First-principles data

- GaAl2BN4 (Cm): MACE-MPA-0 (machine-learned potential) lowest optical phonon frequency at Γ (imaginary shown as negative) -135.1 cm⁻¹
- orthorhombic ordered Ge₀.₅Si₀.₅O₂ (No. 65), uniaxially strained by +2% along [010]: PET-MAD-S 1.6 (machine-learned potential) lowest optical phonon frequency at Γ (imaginary shown as negative) 198.1 cm⁻¹
- rhombohedral MoSTe (No. 160), +2% strain along [1-100], no Poisson relaxation: rVV10 lowest optical phonon frequency at Γ (imaginary shown as negative) 151.2 cm⁻¹
- anatase-type O₂Zr: DFT-r2SCAN lowest optical phonon frequency at Γ (imaginary shown as negative) 134.0 cm⁻¹, one-third of the trace of the high-frequency dielectric tensor 4.122, polarization-averaged long-wavelength refractive index 2.030, birefringence (ne − no) -0.037; vs measured: O2Zr (phase not stated): electronic permittivity = 4.8 (refractive index squared), refractive index = 2.05, size of the birefringence = 0.07
- half-Heusler NiSiTi: MACE-MPA-0 (machine-learned potential) lowest optical phonon frequency at Γ (imaginary shown as negative) 235.9 cm⁻¹
- cubic BaO₃Zr: revPBE lowest optical phonon frequency at Γ (imaginary shown as negative) 89.42 cm⁻¹
- trigonal CF₂Sc₂ (No. 164): SevenNet-l3i5 (machine-learned potential) lowest optical phonon frequency at Γ (imaginary shown as negative) 148.6 cm⁻¹
- orthorhombic Ca₂O₅Sc₂ (No. 46): SevenNet-0 (machine-learned potential) lowest optical phonon frequency at Γ (imaginary shown as negative) -88.62 cm⁻¹
- L12 Pd₃Sn, uniaxially strained by -0.5% along [111]: MACE-MPA-0+D3(BJ) (machine-learned potential) lowest optical phonon frequency at Γ (imaginary shown as negative) 117.5 cm⁻¹
- trigonal ordered In₀.₅Al₀.₅N (No. 156), +1.5% biaxial strain parallel to (0001): DFT (LDA) lowest optical phonon frequency at Γ (imaginary shown as negative) 149.1 cm⁻¹
- orthorhombic H₂LiN (No. 70): PBE+D3(BJ) lowest optical phonon frequency at Γ (imaginary shown as negative) -85.81 cm⁻¹, one-third of the trace of the high-frequency dielectric tensor 2.813, polarization-averaged long-wavelength refractive index 1.677
- BAlAsSb (P3m1): DFT-PBE lowest optical phonon frequency at Γ (imaginary shown as negative) 71.46 cm⁻¹
- monoclinic B₃InO₆ (No. 5): MACE-MPA-0 (machine-learned potential) lowest optical phonon frequency at Γ (imaginary shown as negative) 123.0 cm⁻¹
- monoclinic Cd₂MgS₄Zn (No. 6), ε_biax = +2.4% in the (001) plane, all other strains zero: DFT-PBEsol lowest optical phonon frequency at Γ (imaginary shown as negative) 48.40 cm⁻¹, one-third of the trace of the high-frequency dielectric tensor 5.608, polarization-averaged long-wavelength refractive index 2.368
- 2H-Au, strained +5.4% in shear between [1-100] and [0001]: DFT-PBE lowest optical phonon frequency at Γ (imaginary shown as negative) 30.40 cm⁻¹
- GaAlAs2 (P3m1): GFN1-xTB (tight binding) lowest optical phonon frequency at Γ (imaginary shown as negative) 43.31 cm⁻¹
- cubic Co₂RuSi (No. 225): MACE-MPA-0 (machine-learned potential) lowest optical phonon frequency at Γ (imaginary shown as negative) 86.94 cm⁻¹
- rhombohedral ordered Mg₀.₅Zn₀.₅O (No. 166), uniaxially strained by +2% along [1-100]: PET-OMAD-S (machine-learned potential) lowest optical phonon frequency at Γ (imaginary shown as negative) 147.2 cm⁻¹
- wurtzite AsGa: PET-MAD-S 1.6 (machine-learned potential) lowest optical phonon frequency at Γ (imaginary shown as negative) 63.04 cm⁻¹
- trigonal AlAs₃Ga₃Sb (No. 156): DFT-PBEsol lowest optical phonon frequency at Γ (imaginary shown as negative) 40.68 cm⁻¹
- tetragonal CN₄Ti₅ (No. 87): MACE-MPA-0 (machine-learned potential) lowest optical phonon frequency at Γ (imaginary shown as negative) 204.1 cm⁻¹
- LaRu4P12 (Im-3): DFT (LDA) lowest optical phonon frequency at Γ (imaginary shown as negative) 96.91 cm⁻¹
- Cu6TaNbS8 (P-42m): PET-OMAD-S (machine-learned potential) lowest optical phonon frequency at Γ (imaginary shown as negative) 43.89 cm⁻¹
- PbSb2O6-type SrSb2O6 (P-31m): DFT-r2SCAN lowest optical phonon frequency at Γ (imaginary shown as negative) 126.8 cm⁻¹, one-third of the trace of the high-frequency dielectric tensor 3.238, polarization-averaged long-wavelength refractive index 1.800, birefringence (ne − no) -0.168